Relaxed structures from a DFT study of As on Se's site at the Zn core of the 30° Shockley partial in ZnSe (F-43m)

They can include metastable forms and reference structures, such as a clean host or a free molecule. Learned potentials proposed many of the starting structures, and made any amorphous part.

The defect in the dipole's cell (AsSe287Zn288, net moment 1 μB), relaxed in r2SCAN:
576
Lattice="21.4935 -19.6491 0.9503 20.2659 19.6491 -1.1305 0 0 16.0278" pbc="T T T"
Se 11.009 9.379 -0.535
Zn 27.238 10.249 -0.524
Se 27.235 12.683 -0.483
Se 15.691 6.116 -0.378
Zn 24.959 6.968 -0.415
Se 17.988 9.387 -0.376
Se 24.935 9.412 -0.43
Zn 13.33 10.189 -0.437
Zn 20.303 10.209 -0.375
Se 13.355 12.661 -0.434
Se 20.314 12.664 -0.352
Zn 15.683 13.465 -0.361
Zn 22.629 13.496 -0.384
Zn 22.731 3.678 -0.271
Se 22.663 6.129 -0.349
Zn 18.006 6.929 -0.344
Se 22.669 15.948 -0.312
Zn 18.071 16.76 -0.267
Se 25.241 -0.411 -0.05
Zn 13.71 0.406 -0.059
Zn 20.607 0.405 -0.09
Se 16.157 -3.691 0.137
Zn 18.45 -2.865 0.077
Zn 25.439 -2.864 0.101
Se 27.865 -6.952 0.249
Se 30.201 -3.647 0.235
Se 13.917 -6.967 0.328
Zn 30.187 -6.122 0.331
Zn 11.546 -2.881 0.284
Zn 9.289 -6.169 0.533
Se 9.275 -3.746 0.6
Zn 32.532 -2.921 0.574
Se 37.232 -3.72 0.662
Zn 4.723 -2.857 0.757
Se 32.762 -0.422 0.844
Se 39.697 -0.428 0.811
Se 4.832 -0.404 0.894
Zn 37.413 0.412 0.857
Zn 9.398 0.327 0.995
Zn 2.553 0.431 0.969
Se 37.586 2.862 1.057
Zn 5.121 3.683 1.201
Zn 33.066 3.775 1.188
Zn 30.689 0.64 1.31
Se 33.062 6.198 1.264
Se 9.816 2.776 1.363
Se 30.742 3.014 1.424
Zn 7.518 6.907 1.402
Se 12.166 6.05 1.535
Zn 28.41 7.022 1.452
Se 28.406 9.451 1.469
Zn 26.083 13.497 1.535
Zn 12.179 3.553 1.581
Se 26.124 6.17 1.594
Zn 14.483 6.891 1.613
Se 14.493 9.364 1.574
Se 21.465 9.394 1.627
Zn 16.813 10.185 1.624
Zn 23.772 10.223 1.58
Se 16.839 12.65 1.641
Se 23.772 12.669 1.61
Se 16.952 2.851 1.724
Zn 19.255 3.668 1.746
Zn 26.158 3.73 1.659
Se 19.185 6.122 1.666
Zn 21.492 6.942 1.653
Zn 19.16 13.475 1.656
Se 19.213 15.934 1.728
Zn 21.536 16.775 1.705
Se 23.892 2.86 1.751
Se 21.772 -0.418 1.936
Zn 17.147 0.403 1.91
Zn 24.06 0.411 1.917
Se 14.869 -0.428 1.952
Se 28.689 -0.418 1.974
Se 24.258 -16.766 2.11
Zn 19.639 -15.945 2.134
Se 19.625 -3.682 2.091
Se 26.639 -3.673 2.142
Zn 14.976 -2.875 2.132
Zn 21.932 -2.869 2.078
Se 19.703 -13.494 2.208
Se 26.663 -13.504 2.229
Zn 22.025 -12.67 2.19
Se 22.043 -10.214 2.21
Zn 17.413 -9.394 2.246
Zn 24.365 -9.403 2.226
Se 17.382 -6.949 2.224
Se 24.355 -6.943 2.189
Zn 19.69 -6.132 2.175
Zn 26.678 -6.139 2.231
Zn 28.968 -2.883 2.185
Zn 15.115 -12.652 2.288
Se 29.02 -10.261 2.318
Se 15.102 -10.216 2.325
Zn 12.748 -6.146 2.334
Se 12.7 -3.719 2.285
Zn 31.34 -9.441 2.405
Se 31.356 -6.961 2.355
Zn 10.457 -9.399 2.477
Se 10.444 -6.971 2.524
Zn 33.686 -6.177 2.516
Se 33.735 -3.699 2.58
Zn 8.137 -2.874 2.615
Se 5.829 -3.716 2.742
Zn 36.083 -2.902 2.668
Se 36.231 -0.434 2.844
Zn 40.861 0.42 2.823
Se 8.241 -0.496 2.895
Zn 6.018 0.389 2.921
Zn 33.972 0.452 2.865
Se 1.388 -0.414 2.958
Zn 36.467 3.71 3.07
Se 6.273 2.845 3.207
Se 34.146 2.882 3.175
Zn 31.905 7.01 3.284
Zn 8.668 3.522 3.386
Zn 29.552 3.804 3.446
Se 8.675 6.037 3.409
Se 29.587 6.22 3.44
Zn 10.992 6.884 3.517
Se 11.007 9.367 3.47
Zn 27.237 10.248 3.485
Se 27.232 12.68 3.525
Se 13.427 2.807 3.626
Se 15.686 6.106 3.626
Zn 24.953 6.974 3.6
Se 17.986 9.382 3.63
Se 24.933 9.416 3.581
Zn 13.328 10.182 3.568
Zn 20.301 10.206 3.632
Se 13.356 12.656 3.573
Zn 15.684 13.463 3.644
Zn 22.628 13.494 3.623
Se 27.326 2.887 3.672
Zn 15.732 3.643 3.701
Zn 22.725 3.684 3.743
Se 22.659 6.133 3.662
Zn 18.001 6.923 3.661
Se 20.313 12.662 3.655
Se 22.667 15.945 3.696
Zn 18.073 16.76 3.739
Se 20.433 2.854 3.766
Se 11.412 -0.521 3.908
Se 18.313 -0.419 3.931
Se 25.239 -0.423 3.946
Zn 13.639 0.347 3.934
Zn 20.602 0.406 3.923
Zn 27.493 0.458 3.928
Se 20.774 -16.776 4.129
Zn 23.105 -15.944 4.115
Se 16.152 -3.689 4.143
Se 23.118 -3.681 4.099
Zn 18.447 -2.867 4.084
Zn 25.434 -2.88 4.123
Se 23.174 -13.488 4.19
Zn 18.561 -12.667 4.218
Zn 25.505 -12.677 4.224
Se 18.567 -10.218 4.244
Se 25.53 -10.214 4.236
Zn 20.883 -9.399 4.213
Se 20.862 -6.947 4.183
Zn 16.213 -6.132 4.228
Zn 23.177 -6.137 4.184
Se 30.204 -3.631 4.246
Se 16.244 -13.495 4.281
Zn 13.939 -9.401 4.336
Zn 27.86 -9.413 4.302
Se 13.913 -6.966 4.33
Se 27.864 -6.939 4.254
Zn 30.189 -6.125 4.335
Zn 11.552 -2.875 4.324
Se 11.625 -10.211 4.462
Zn 9.28 -6.157 4.546
Se 9.264 -3.739 4.609
Zn 32.551 -2.918 4.583
Se 37.234 -3.72 4.667
Zn 4.72 -2.863 4.768
Se 39.696 -0.426 4.816
Se 4.816 -0.409 4.907
Se 32.771 -0.422 4.861
Zn 37.41 0.413 4.859
Zn 2.543 0.433 4.971
Se 37.583 2.862 5.062
Zn 5.109 3.689 5.194
Zn 33.073 3.783 5.201
Se 33.062 6.203 5.273
Zn 30.733 0.658 5.394
Se 9.904 2.779 5.447
Se 30.747 3.026 5.445
Zn 7.512 6.923 5.375
Se 12.188 6.095 5.541
Zn 28.412 7.013 5.46
Se 28.406 9.442 5.474
Zn 26.088 13.505 5.542
Zn 12.213 3.624 5.588
Se 26.127 6.155 5.596
Zn 14.506 6.911 5.618
Se 14.501 9.378 5.581
Se 21.464 9.397 5.635
Zn 16.821 10.192 5.63
Zn 23.771 10.229 5.591
Se 16.842 12.655 5.648
Se 23.775 12.676 5.618
Se 16.944 2.851 5.727
Zn 26.163 3.716 5.673
Se 19.181 6.122 5.674
Zn 21.487 6.945 5.663
Zn 19.163 13.478 5.663
Se 19.214 15.936 5.734
Zn 21.536 16.778 5.712
Zn 10.297 0.32 5.822
Se 23.894 2.856 5.756
Zn 19.248 3.668 5.754
Se 21.776 -0.42 5.941
Zn 17.135 0.403 5.916
Zn 24.063 0.409 5.931
Se 14.856 -0.43 5.955
Se 28.705 -0.41 5.961
Se 24.251 -16.765 6.115
Zn 19.639 -15.945 6.14
Se 19.626 -3.682 6.097
Zn 14.983 -2.872 6.145
Zn 21.932 -2.871 6.089
Se 19.703 -13.494 6.214
Se 26.659 -13.498 6.227
Zn 22.026 -12.67 6.198
Se 22.043 -10.215 6.217
Zn 24.366 -9.404 6.236
Se 17.382 -6.949 6.229
Se 24.356 -6.943 6.199
Zn 19.691 -6.132 6.183
Zn 26.679 -6.144 6.247
Se 26.639 -3.674 6.156
Zn 28.966 -2.893 6.207
Zn 15.116 -12.648 6.296
Se 15.101 -10.213 6.331
Se 29.019 -10.249 6.315
Zn 17.412 -9.393 6.252
Zn 12.751 -6.164 6.346
Se 12.712 -3.737 6.299
Zn 31.342 -9.44 6.408
Se 31.356 -6.956 6.359
Zn 10.457 -9.409 6.481
Se 10.445 -6.981 6.524
Zn 33.689 -6.179 6.523
Se 33.737 -3.7 6.589
Zn 8.156 -2.871 6.644
Zn 36.087 -2.903 6.676
Se 5.841 -3.704 6.751
Zn 40.863 0.42 6.829
Se 8.21 -0.442 6.864
Se 36.239 -0.435 6.852
Zn 5.975 0.457 6.907
Zn 33.986 0.456 6.887
Se 1.391 -0.412 6.966
Zn 36.471 3.713 7.077
Se 6.279 2.889 7.202
Se 34.15 2.886 7.185
Zn 31.905 7.013 7.296
Zn 8.669 3.648 7.369
Se 8.667 6.115 7.401
Zn 29.554 3.808 7.478
Se 29.587 6.223 7.452
Zn 11.004 6.897 7.53
Se 11.011 9.378 7.477
Zn 27.237 10.247 7.49
Se 27.235 12.681 7.53
Se 13.446 2.837 7.634
Se 15.69 6.116 7.637
Zn 24.957 6.967 7.605
Se 17.987 9.387 7.639
Se 24.935 9.41 7.585
Zn 13.332 10.188 7.578
Zn 20.302 10.21 7.641
Se 13.358 12.66 7.582
Zn 22.628 13.498 7.631
Se 27.329 2.883 7.681
Zn 15.755 3.658 7.715
Se 22.661 6.13 7.667
Zn 18.005 6.929 7.672
Se 20.314 12.665 7.662
Zn 15.686 13.465 7.653
Se 22.669 15.949 7.703
Zn 18.075 16.76 7.747
Se 20.433 2.853 7.77
Zn 22.727 3.68 7.754
Se 18.313 -0.418 7.934
Zn 20.604 0.405 7.931
Zn 27.495 0.454 7.95
Se 11.462 -0.468 7.968
Se 25.24 -0.423 7.951
Zn 13.709 0.406 7.956
Se 20.776 -16.775 8.134
Zn 23.107 -15.944 8.125
Se 23.119 -3.68 8.107
Zn 18.45 -2.866 8.092
Zn 25.435 -2.878 8.146
Se 23.177 -13.488 8.198
Zn 18.562 -12.666 8.225
Zn 25.512 -12.682 8.234
Se 25.532 -10.218 8.245
Zn 20.883 -9.398 8.22
Se 20.862 -6.946 8.19
Zn 16.215 -6.135 8.235
Zn 23.177 -6.136 8.195
Se 16.156 -3.692 8.151
Se 16.245 -13.492 8.287
Se 18.567 -10.217 8.251
Zn 13.94 -9.403 8.346
Zn 27.865 -9.424 8.314
Se 13.916 -6.97 8.342
Se 27.867 -6.946 8.265
Zn 30.19 -6.123 8.344
Se 30.206 -3.628 8.253
Zn 11.545 -2.882 8.298
Se 11.624 -10.208 8.471
Zn 9.289 -6.171 8.546
Se 9.275 -3.747 8.613
Zn 32.555 -2.91 8.593
Se 37.236 -3.72 8.675
Zn 4.722 -2.857 8.771
Se 39.703 -0.427 8.821
Se 4.832 -0.404 8.907
Se 32.776 -0.416 8.871
Zn 37.421 0.415 8.866
Zn 9.397 0.327 9.01
Zn 2.553 0.431 8.982
Se 37.588 2.865 9.067
Zn 5.121 3.683 9.214
Zn 33.073 3.784 9.214
Se 33.064 6.205 9.281
Zn 30.729 0.65 9.419
Se 9.816 2.776 9.377
Zn 7.518 6.907 9.415
Se 30.752 3.023 9.463
Se 12.166 6.05 9.549
Zn 28.41 7.019 9.471
Se 28.406 9.447 9.48
Zn 26.082 13.497 9.549
Zn 12.179 3.553 9.596
Se 26.128 6.153 9.601
Zn 14.483 6.891 9.628
Se 14.493 9.364 9.589
Se 21.464 9.394 9.641
Zn 16.813 10.186 9.639
Zn 23.772 10.223 9.595
Se 23.771 12.669 9.624
Se 16.952 2.851 9.738
Zn 26.171 3.709 9.697
Se 19.184 6.122 9.681
Zn 21.491 6.942 9.67
Se 16.839 12.65 9.656
Zn 19.159 13.476 9.671
Se 19.212 15.935 9.742
Zn 21.536 16.776 9.72
Se 23.897 2.854 9.761
Zn 19.255 3.668 9.764
Se 21.78 -0.418 9.946
Zn 17.147 0.403 9.926
Se 14.869 -0.429 9.967
Se 28.694 -0.402 9.959
Zn 24.075 0.406 9.953
Se 24.258 -16.766 10.123
Zn 19.642 -15.944 10.146
Se 19.626 -3.681 10.104
Zn 14.976 -2.875 10.146
Zn 21.932 -2.868 10.1
Se 19.705 -13.493 10.22
Se 26.663 -13.503 10.242
Zn 22.027 -12.669 10.203
Se 22.044 -10.213 10.223
Zn 24.367 -9.401 10.242
Se 17.383 -6.948 10.237
Se 24.358 -6.941 10.205
Zn 19.691 -6.131 10.19
Se 26.643 -3.669 10.168
Zn 28.973 -2.875 10.223
Zn 15.118 -12.648 10.305
Se 29.02 -10.26 10.332
Se 15.103 -10.213 10.339
Zn 17.414 -9.392 10.26
Zn 12.747 -6.146 10.347
Zn 26.681 -6.136 10.256
Se 12.7 -3.719 10.299
Zn 31.34 -9.44 10.415
Se 31.357 -6.96 10.363
Zn 10.457 -9.401 10.491
Se 10.444 -6.973 10.537
Zn 33.686 -6.172 10.53
Se 33.737 -3.696 10.598
Zn 8.137 -2.874 10.629
Zn 36.084 -2.901 10.682
Se 5.828 -3.716 10.756
Zn 40.862 0.42 10.837
Se 8.24 -0.496 10.909
Se 36.255 -0.434 10.853
Zn 6.017 0.389 10.935
Zn 34.005 0.462 10.899
Se 1.389 -0.413 10.971
Zn 36.477 3.716 11.084
Se 6.272 2.844 11.22
Se 34.161 2.895 11.192
Zn 31.904 7.014 11.304
Zn 8.668 3.522 11.4
Se 8.675 6.037 11.422
Zn 29.543 3.807 11.496
Se 29.587 6.227 11.456
Zn 10.991 6.886 11.531
Se 11.005 9.368 11.482
Zn 27.237 10.247 11.497
Se 27.232 12.68 11.538
Se 13.427 2.808 11.64
Se 15.686 6.106 11.641
Zn 24.958 6.967 11.61
Se 17.986 9.383 11.645
Se 24.934 9.411 11.591
Zn 13.326 10.184 11.582
Zn 20.301 10.206 11.647
Se 13.354 12.657 11.588
Zn 22.628 13.494 11.637
Se 27.332 2.86 11.683
Zn 15.732 3.643 11.715
Se 22.663 6.128 11.673
Zn 18.001 6.923 11.676
Se 20.313 12.662 11.669
Zn 15.681 13.465 11.659
Se 22.667 15.946 11.711
Se 20.438 2.853 11.778
Zn 22.733 3.677 11.761
Zn 18.071 16.76 11.754
Se 11.412 -0.521 11.922
Se 18.318 -0.417 11.944
Zn 13.64 0.347 11.949
Zn 20.61 0.404 11.937
Se 25.264 -0.414 11.953
Se 20.774 -16.776 12.141
Zn 23.105 -15.945 12.128
Se 23.121 -3.68 12.113
Zn 18.448 -2.866 12.099
Zn 27.578 0.412 12.089
Se 23.174 -13.489 12.204
Zn 18.566 -12.664 12.232
Zn 25.505 -12.678 12.238
Zn 20.885 -9.397 12.227
Se 20.862 -6.945 12.196
Zn 16.214 -6.13 12.242
Zn 23.178 -6.134 12.201
Se 16.153 -3.687 12.156
Zn 25.438 -2.865 12.162
Se 16.251 -13.489 12.295
Se 18.569 -10.216 12.258
Se 25.53 -10.216 12.25
Zn 27.86 -9.413 12.316
Se 13.914 -6.963 12.343
Se 27.866 -6.943 12.27
Zn 30.191 -6.117 12.346
Se 30.209 -3.643 12.256
Zn 11.553 -2.874 12.337
Zn 13.94 -9.397 12.351
Se 11.626 -10.206 12.476
Zn 9.281 -6.157 12.559
Se 9.264 -3.738 12.623
Zn 32.541 -2.884 12.595
Se 37.232 -3.719 12.683
Zn 4.72 -2.863 12.782
Se 39.702 -0.427 12.831
Se 4.816 -0.409 12.921
Se 32.794 -0.399 12.857
Zn 37.417 0.412 12.878
Zn 2.542 0.432 12.986
Se 37.587 2.862 13.077
Zn 5.108 3.688 13.209
Zn 33.084 3.804 13.22
Se 33.075 6.222 13.289
Zn 7.511 6.922 13.389
Zn 30.731 0.653 13.496
Se 9.903 2.779 13.461
Se 30.78 3.051 13.458
Zn 28.41 7.02 13.473
Se 28.406 9.449 13.487
Zn 12.213 3.625 13.601
Se 12.187 6.096 13.555
Se 26.128 6.156 13.606
Zn 14.505 6.912 13.632
Se 14.5 9.379 13.595
Se 21.466 9.395 13.648
Zn 16.82 10.193 13.645
Zn 23.774 10.227 13.602
Se 23.776 12.674 13.631
Zn 26.088 13.505 13.555
Se 16.947 2.851 13.74
Zn 26.179 3.71 13.678
Se 19.183 6.121 13.687
Zn 21.491 6.942 13.674
Se 16.841 12.655 13.662
Zn 19.161 13.478 13.677
Se 19.213 15.936 13.749
Zn 21.535 16.778 13.727
Zn 10.297 0.32 13.835
Se 23.902 2.851 13.767
Zn 19.252 3.667 13.766
Zn 17.138 0.403 13.928
Zn 24.083 0.397 13.939
Se 14.858 -0.429 13.969
Se 21.784 -0.418 13.953
As 28.752 -0.412 14.03
Se 24.25 -16.766 14.13
Se 19.626 -3.681 14.11
Zn 21.933 -2.869 14.102
Zn 19.641 -15.946 14.155
Se 19.704 -13.495 14.229
Se 26.658 -13.5 14.241
Zn 22.026 -12.672 14.212
Se 22.041 -10.218 14.231
Zn 24.364 -9.408 14.25
Se 24.351 -6.951 14.212
Se 17.384 -6.945 14.243
Zn 19.692 -6.129 14.196
Se 26.644 -3.69 14.167
Zn 14.984 -2.871 14.159
Zn 28.965 -2.782 14.201
Zn 15.126 -12.638 14.31
Se 29.018 -10.252 14.328
Se 15.106 -10.204 14.345
Zn 17.417 -9.388 14.266
Zn 26.671 -6.14 14.26
Se 12.713 -3.734 14.313
Zn 31.341 -9.438 14.421
Se 31.353 -6.958 14.372
Zn 12.752 -6.162 14.36
Zn 10.458 -9.405 14.496
Se 10.446 -6.978 14.538
Zn 33.682 -6.17 14.534
Se 33.73 -3.695 14.599
Zn 8.156 -2.871 14.657
Zn 36.078 -2.902 14.69
Se 5.842 -3.704 14.764
Zn 40.862 0.419 14.847
Se 8.21 -0.442 14.877
Se 36.244 -0.436 14.868
Zn 33.986 0.446 14.883
Zn 5.975 0.457 14.921
Se 1.39 -0.412 14.983
Zn 36.472 3.711 15.093
Se 6.278 2.889 15.216
Se 34.157 2.881 15.198
Zn 31.904 7.018 15.308
Zn 8.669 3.648 15.383
Se 8.666 6.115 15.415
Zn 29.549 3.817 15.457
Se 29.587 6.236 15.465
Zn 11.003 6.899 15.544
Se 13.447 2.837 15.647
Se 27.321 2.909 15.704
Zn 15.755 3.658 15.728
Se 20.436 2.853 15.783
Se 18.315 -0.417 15.947
Zn 27.523 0.45 15.867
Se 11.463 -0.467 15.982
Zn 23.107 -15.945 16.14
Se 23.12 -3.679 16.12
Se 20.775 -16.776 16.151
Se 23.176 -13.49 16.213
Zn 18.563 -12.666 16.24
Zn 25.511 -12.684 16.248
Zn 20.883 -9.398 16.234
Se 20.861 -6.946 16.204
Zn 16.216 -6.133 16.249
Zn 23.176 -6.133 16.204
Se 16.248 -13.493 16.302
Se 18.567 -10.217 16.265
Se 25.531 -10.221 16.259
Zn 27.863 -9.426 16.327
Zn 13.941 -9.401 16.36
Se 11.626 -10.203 16.486
